Computed values

1. AuIn2Sb3 in P-3m1: PET-MAD-S 1.6 (machine-learned potential) bulk modulus 47 GPa